## CsAgCl₂, (001) slab, about 11 Å thick, with sodium in place of the outermost silver
GGA-PBEsol results
average distance from each atom to its closest neighbor: 2.774 Å
vertical distance between the top and bottom atoms: 9.486 Å
nearest-neighbor distance between a substituted site and the rest of the film: 2.605 Å

## ZrRuAl (10-10) surface (P-62m), 8.4 Å thick layer
r²SCAN results
average distance from each atom to its closest neighbor: 2.558 Å
z_max − z_min of the slab's atomic positions: 6.553 Å
smallest interatomic separation: 2.524 Å

## ScCuOS (100) surface (P4/nmm), 10.8 Å thick layer
HSE06 results
average distance from each atom to its closest neighbor: 2.125 Å
z_max − z_min of the slab's atomic positions: 9.450 Å
smallest interatomic separation: 1.962 Å

## Mn₃Ge (0001) surface (P6₃/mmc), 4.1 Å thick layer
GGA-PBEsol results
average distance from each atom to its closest neighbor: 2.356 Å
z_max − z_min of the slab's atomic positions: 2.543 Å
smallest interatomic separation: 2.283 Å

## Hf₂TaMoSi₂ (010) surface (Pmc2₁), 16.5 Å thick layer
r²SCAN results
average distance from each atom to its closest neighbor: 2.600 Å
z_max − z_min of the slab's atomic positions: 14.85 Å
smallest interatomic separation: 2.517 Å

## MgIn₂Ga (110) surface (I-4m2), 6.6 Å thick layer
r²SCAN results
average distance from each atom to its closest neighbor: 2.981 Å
z_max − z_min of the slab's atomic positions: 5.249 Å
smallest interatomic separation: 2.871 Å

## Ag₂HgGeSe₂Te₂ (110) surface (Fmm2), 9.2 Å thick layer
r²SCAN results
average distance from each atom to its closest neighbor: 2.526 Å
z_max − z_min of the slab's atomic positions: 9.858 Å
smallest interatomic separation: 2.339 Å

## magnesium tin nitride, (100) slab, t_film ≈ 9 Å, surface ∥ parent {10-10}_hex, Pb replacing the outermost Sn
GGA-PBEsol results
average distance from each atom to its closest neighbor: 2.030 Å
vertical distance between the top and bottom atoms: 6.969 Å
nearest-neighbor distance between a substituted site and the rest of the film: 2.098 Å

## Ge₄Se₃Te (P2₁/m), ultrathin sheet, 2 ML
r2SCAN+rVV10 results
average distance from each atom to its closest neighbor: 2.561 Å
vertical distance between the top and bottom atoms: 8.270 Å
average interlayer spacing: 5.507 Å

## CoNbGe2 (P4/nmm), (100) surface, 3.7 Å film
r²SCAN results
average distance from each atom to its closest neighbor: 2.422 Å
z_max − z_min of the slab's atomic positions: 3.433 Å
smallest interatomic separation: 2.342 Å

## ScPdAuAg (100) surface (I-4m2), 8.0 Å thick layer
r²SCAN results
average distance from each atom to its closest neighbor: 2.828 Å
z_max − z_min of the slab's atomic positions: 6.458 Å
smallest interatomic separation: 2.796 Å

## ZrAu2Ga (Fm-3m), (110) surface, 7.0 Å film
r²SCAN results
average distance from each atom to its closest neighbor: 2.831 Å
z_max − z_min of the slab's atomic positions: 4.878 Å
smallest interatomic separation: 2.767 Å

## W3Mo2 (Fmmm), (010) surface, 8.9 Å film
r²SCAN results
average distance from each atom to its closest neighbor: 2.677 Å
z_max − z_min of the slab's atomic positions: 6.585 Å
smallest interatomic separation: 2.675 Å

## MgPtPd₄ (100) surface (Cmmm), 3.9 Å thick layer
r²SCAN results
average distance from each atom to its closest neighbor: 2.677 Å
z_max − z_min of the slab's atomic positions: 2.536 Å
smallest interatomic separation: 2.664 Å

## Ti₅Mn₄Co (110) surface (P4/mmm), 6.2 Å thick layer
r²SCAN results
remark: doubtful
average distance from each atom to its closest neighbor: 2.559 Å
z_max − z_min of the slab's atomic positions: 4.568 Å
smallest interatomic separation: 2.411 Å

## YFeSi (100) surface (P4/nmm), 12.0 Å thick layer
GGA-PBEsol results
average distance from each atom to its closest neighbor: 2.444 Å
z_max − z_min of the slab's atomic positions: 10.00 Å
smallest interatomic separation: 2.286 Å

## Sr5Ca2 (C2/c), (001) surface, 15.9 Å film
GGA-PBEsol results
average distance from each atom to its closest neighbor: 3.989 Å
z_max − z_min of the slab's atomic positions: 15.13 Å
smallest interatomic separation: 3.918 Å

## Zr₂Co₂Sn (100) surface (Cmmm), 7.8 Å thick layer
r²SCAN results
average distance from each atom to its closest neighbor: 2.526 Å
z_max − z_min of the slab's atomic positions: 6.160 Å
smallest interatomic separation: 2.458 Å

## Fe2HfF8 (I-42m), (110) surface, 10.4 Å film
HSE06 results
average distance from each atom to its closest neighbor: 1.999 Å
z_max − z_min of the slab's atomic positions: 10.14 Å
smallest interatomic separation: 1.809 Å

## NbPd₂, (010) slab, about 10 Å thick, with platinum in place of the outermost palladium
GGA-PBEsol results
average distance from each atom to its closest neighbor: 2.717 Å
vertical distance between the top and bottom atoms: 7.857 Å
nearest-neighbor distance between a substituted site and the rest of the film: 2.701 Å

## Ga₅P₄Sb (100) surface (I-4), 17.6 Å thick layer
r²SCAN results
average distance from each atom to its closest neighbor: 2.382 Å
z_max − z_min of the slab's atomic positions: 17.32 Å
smallest interatomic separation: 2.271 Å

## Y3Au2Zn3 (Cmcm), (110) surface, 8.1 Å film
r²SCAN results
average distance from each atom to its closest neighbor: 2.690 Å
z_max − z_min of the slab's atomic positions: 6.788 Å
smallest interatomic separation: 2.482 Å

## Bi₃InSb₂Te₉ (Cm), ultrathin sheet, 2 ML
r2SCAN+D3(BJ) results
average distance from each atom to its closest neighbor: 3.016 Å
vertical distance between the top and bottom atoms: 17.90 Å
average interlayer spacing: 10.40 Å

## AuAg₄, (10-11) slab, roughly 10 Å in thickness, a {733} face of the cubic parent, outermost silver substituted with indium
GGA-PBEsol results
average distance from each atom to its closest neighbor: 2.815 Å
vertical distance between the top and bottom atoms: 9.554 Å
nearest-neighbor distance between a substituted site and the rest of the film: 2.864 Å

## B₂NP (100) surface (P-4m2), 4.3 Å thick layer
r²SCAN results
average distance from each atom to its closest neighbor: 1.696 Å
z_max − z_min of the slab's atomic positions: 3.571 Å
smallest interatomic separation: 1.558 Å

## Ti₃TaRu₄ (110) surface (P4/mmm), 4.3 Å thick layer
r²SCAN results
average distance from each atom to its closest neighbor: 2.514 Å
z_max − z_min of the slab's atomic positions: 2.165 Å
smallest interatomic separation: 2.488 Å

## Pb2SeO4F2 (C2/c), (001) surface, 8.3 Å film
HSE06 results
average distance from each atom to its closest neighbor: 1.950 Å
z_max − z_min of the slab's atomic positions: 6.693 Å
smallest interatomic separation: 1.633 Å

## RhCoNiAl₃ (110) surface (P4mm), 8.2 Å thick layer
GGA-PBEsol results
average distance from each atom to its closest neighbor: 2.434 Å
z_max − z_min of the slab's atomic positions: 6.394 Å
smallest interatomic separation: 2.347 Å

## ScAuSi (11-20) surface (P-6m2), 8.4 Å thick layer
r²SCAN results
average distance from each atom to its closest neighbor: 2.589 Å
z_max − z_min of the slab's atomic positions: 6.441 Å
smallest interatomic separation: 2.467 Å

## Rh₃Al (100) surface (I4/mmm), 7.6 Å thick layer
r²SCAN results
average distance from each atom to its closest neighbor: 2.603 Å
z_max − z_min of the slab's atomic positions: 5.633 Å
smallest interatomic separation: 2.582 Å

## MgIr4, (110) film, about 13 Å thick ({210} on the underlying cubic axes), with Cu for the outermost Ir
GGA-PBEsol results
average distance from each atom to its closest neighbor: 2.620 Å
vertical distance between the top and bottom atoms: 11.75 Å
nearest-neighbor distance between a substituted site and the rest of the film: 2.570 Å

## Sr₆Rh₂Ag (10-11) surface (P-31m), 9.5 Å thick layer
r²SCAN results
average distance from each atom to its closest neighbor: 2.902 Å
z_max − z_min of the slab's atomic positions: 8.070 Å
smallest interatomic separation: 2.773 Å